CsSnCl2Br in P4/mmm, +3% biaxial strain in the (001) plane, other dimensions held
functional: PBEsol
average in-plane stress (tensile positive): 1.671 GPa

double perovskite Ca3WO6, +1.6% isotropic strain within the (001) plane
functional: PBE
average in-plane stress (tensile positive): 3.725 GPa

Ga3AlAs4 in P3m1, #156, +1.5% isotropic strain within the (0001) plane
functional: PBEsol
average in-plane stress (tensile positive): 2.324 GPa

LaSb2 in Cmce, #64, -2.4% isotropic strain within the (001) plane
functional: PBEsol
average in-plane stress (tensile positive): -2.846 GPa

Hf4Co7Ge6 in Im-3m, #229, +1.5% isotropic strain within the (110) plane
functional: PBE
remark: doubtful
average in-plane stress (tensile positive): 5.164 GPa

Ge2Ga2Te5 in P-3m1, #164, -1% isotropic strain within the (0001) plane
functional: LDA
average in-plane stress (tensile positive): -0.957 GPa

Sb2WO6 in Aea2, #41, +4.5% isotropic strain within the (010) plane
functional: PBEsol
average in-plane stress (tensile positive): 2.664 GPa

ScCu2GaO4 in P-3m1, #164, +3% biaxial strain in (0001), no Poisson relaxation
functional: PBE
average in-plane stress (tensile positive): 7.181 GPa

HgZnSn2O6 in R3, +2.4% biaxial strain in the (0001) plane, other dimensions held
functional: PBE
average in-plane stress (tensile positive): 7.455 GPa

TaSbO5 in P2/m, #10, +2.4% isotropic strain within the (001) plane
functional: AM05
average in-plane stress (tensile positive): 6.465 GPa

BaSrHf2O6 in P4/mmm, -1.5% biaxial strain in the (001) plane, other dimensions held
functional: PBEsol
average in-plane stress (tensile positive): -7.174 GPa

zinc blende CdO, +1.5% isotropic strain within the (001) plane
functional: LAK
average in-plane stress (tensile positive): 0.662 GPa

stannite-type Cu2CdSnSe4, +0.5% isotropic strain within the (001) plane
functional: PBEsol
remark: doubtful
average in-plane stress (tensile positive): 0.287 GPa

CuSbPCl in P3m1, #156, -0.75% isotropic strain within the (0001) plane
functional: PBE+D3(BJ)
remark: doubtful
average in-plane stress (tensile positive): -0.861 GPa

HfSiSe in P4/nmm, #129, -2% isotropic strain within the (001) plane
functional: PBEsol
average in-plane stress (tensile positive): -5.022 GPa

hcp Cd, -4.5% isotropic strain within the (0001) plane
functional: AM05
average in-plane stress (tensile positive): -11.42 GPa